| compound | symmetry | case | theory | remark | result |
|---|---|---|---|---|---|
| orthorhombic AlCo3CuTi | Amm2, orthorhombic | - | SOGGA | - | formation enthalpy -0.20 eV/atom |
| monoclinic BaFeLaO6Sn | Pc, monoclinic | FM | HSE06 | - | highest spin moment of any atom 4.216 Bohr magnetons |
| orthorhombic Bi2CoFeO8 | Cmmm, orthorhombic | - | PBEsol | doubtful: the run may have ended in a false, metastable or unconverged electronic or spin state | net magnetization 0.35 μB/atom |
| In2HfC | P63/mmc | - | BEEF-vdW | - | C33 164.3 GPa; C44 28.36 GPa; Poisson's ratio (Voigt–Reuss–Hill average) 0.343; aggregate compressional wave velocity VP 3.832 km s⁻¹; transverse elastic wave velocity in the polycrystal 1.874 km s⁻¹; elastic-constant Debye temperature TD 235.0 K |
| Cs3NaTe4 | Immm | - | r2SCAN | - | formation enthalpy -0.99 eV/atom |
| BaTiO3 | Amm2 | +5.4% shear strain between [001] and [010] | PBEsol+D3(BJ)-ATM | doubtful | hole effective mass (harmonic mean over directions) 1.186 m₀; strain energy per atom 5.450 meV per atom; tangential stress 3.051 GPa |
| rhombohedral Ga3Rh4Sc | R-3m, rhombohedral | - | r2SCAN | - | volume per atom 14.1 Å³ per atom |
| HfMoSn2S8 | C2/m | - | BEEF-vdW | - | N(E) within ~0.4 eV of EF 0.459 states/eV per atom |
| monoclinic Bi3CuO6 | P2/m, monoclinic | - | mBJ | - | hole effective mass (harmonic mean over directions) 2.458 m₀ |
| tetragonal Ag4AuBi2CuTe8 | I-4m2, tetragonal | - | PBEsol | - | formation enthalpy 0.03 eV/atom |
| SrCu6F8 | R-3 | +1.5% biaxial strain in the (0001) plane | GW (G₀W₀@PBEsol) | - | theoretical smallest direct gap 1.456 eV |
| tetragonal BaPPt2 | I41/amd, tetragonal | (110) in-plane biaxial strain of +1.5% | PET-OMat-S (machine-learned potential) | - | volume per atom 27.1 Å³ per atom |